First-principles data

WC run on Sn4AgMg5 in No. 123, (110) slab, 9.4 Å film (remark: doubtful) finished: DOS near EF (about ±0.2 eV) = 0.357 states/eV per atom
HSE06 run on ordered Ta0.5Nb0.5Au2 in No. 65 finished: calculated electronic band gap = 0.00 eV
rigid-ion Morse (force field) run on NiGeO3 in No. 148, (11-20) slab, 7.4 Å film finished: specific surface energy = 1.92 J/m2
PBEsol run on ZnPtSrBa in No. 160, (11-20) slab, 8.9 Å film finished: calculated electronic band gap = 0.00 eV